Computed values

At the r2SCAN+rVV10 with HSE06 band edges level, the CdTe (110) (F-43m)/KPrO2 (0001) (R-3m) heterojunction (remark: 4f levels left out) shows a valence band offset E_v(CdTe) − E_v(KPrO2) of -0.59 eV and a conduction band offset E_c(CdTe) − E_c(KPrO2) of -4.32 eV.